Computed values

Aurivillius-phase strontium bismuth tantalate (Cmc21, no. 36), substitutional Sc on the Ta site / r²SCAN / d_min(Sc–O), q = 0: 2.00 Å / off-centre displacement of the Sc atom at charge 0: 0.18 Å / d_min(Sc–O), q = -2: 2.02 Å / off-centre displacement of the Sc atom at charge -2: 0.04 Å
Al7BN8 (Cm, no. 8), Cr interstitial, atomically ordered alloy / DD-RSH-CAM (remark: a lower state may be missing; this method missed its lab check on levels) / zero-phonon line energy E_ZPL for capture of a hole by the defect with charge 0: 3.66 eV / structural relaxation energy after a defect of charge 0 captures a hole: 1.29 eV / PL peak position for radiative hole capture by the 0 charge state: 2.37 eV / FWHM at 300 K of the luminescence from hole capture by a centre of charge 0: 0.73 eV